Σ9 (771)/(-5-57)[1-10] asymmetric tilt grain boundary in diamond-cubic Ge
functional: DFT-PBEsol
remark: not checked against measurements; a lower structure may exist; may not be converged
work of separation, W_sep: 1.83 J m-2